Calculations on AlAsHNa (No. 186) (ε = +2% along [11-20], all other strain components zero) with evGW@r2SCAN yield a calculated band gap of 3.31 eV.
Calculations on Hf2S4Se4TiZr (No. 12) with r2SCAN+D3(BJ) yield a calculated band gap of 0.46 eV.
With mTASK, we obtain for CaNPt (No. 131) ((110)-plane biaxial strain: +1.5%) a density of electronic states g(E) within roughly 0.2 eV on either side of the Fermi level of 0.254 states/eV per atom.
Calculations on CdHg3Se3Te (No. 8) with HSE yield a calculated lowest direct bandgap of 0.213 eV.